Simulation summary

amorphous InGaZnO₄ with a low mass density of 5.24 g cm⁻³, O atom (bonded to 1 In, 1 Ga and 1 Zn; 3.53 Å from the defect) at an O vacancy (charge 0; the missing O was bonded to 1 In, 1 Ga and 1 Zn; nearest metals In at 1.4 Å, Ga at 1.4 Å, Zn at 2.6 Å, Zn at 3.4 Å and Zn at 3.5 Å) by r²SCAN (remark: not checked against measurements; a learned potential made the glass; with the core hole its sign may differ) => O 1s XPS binding energy shift (initial-state approximation) referenced to the mean of all O sites in the defect-free film -0.10 eV, ΔEB(O 1s, initial state) with respect to the same site in the defect-free cell -0.03 eV
a-In–Ga–Zn–O with cation ratio In:Ga:Zn = 10:1:1, O atom (bonded to 4 In; 2.77 Å from the defect) at interstitial H (charge -1; as H on metal; nearest metals In at 1.8 Å, In at 2.1 Å, In at 2.8 Å, In at 2.8 Å and In at 2.8 Å) by r²SCAN (remark: not checked against measurements; a learned potential made the glass; usually not the lowest form at this charge; without the cell's charged background, about 0.2 eV higher per unit of positive charge; with the core hole its sign may differ) => O 1s XPS binding energy shift (initial-state approximation) referenced to the mean of all O sites in the defect-free film -0.08 eV, ΔEB(O 1s, initial state) with respect to the same site in the defect-free cell 0.06 eV
amorphous In-Ga oxide (In:Ga = 3:1), O atom (bonded to 4 In; 3.66 Å from the defect) at an O vacancy holding one H (charge +1; as H on metal; the missing O was bonded to 4 In; nearest metals In at 2.0 Å, In at 2.4 Å, In at 2.5 Å, In at 2.6 Å and In at 3.2 Å) by r²SCAN (remark: not checked against measurements; a learned potential made the glass; without the cell's charged background, about 0.2 eV higher per unit of positive charge; with the core hole its sign may differ) => O 1s XPS binding energy shift (initial-state approximation) referenced to the mean of all O sites in the defect-free film 0.32 eV, ΔEB(O 1s, initial state) with respect to the same site in the defect-free cell -0.04 eV
indium zinc oxide (amorphous, 1 In per 1 Zn), O atom (neighbours Zn at 1.98 Å (which has 4 O), Zn at 1.99 Å (4 O), In at 2.12 Å (6 O), In at 2.38 Å (6 O)), non-defective cell, melt-quench realization 3 by r²SCAN (remark: not checked against measurements; a learned potential made the glass) => O 1s XPS binding energy shift (initial-state approximation) referenced to the mean of all O sites in the defect-free film 0.01 eV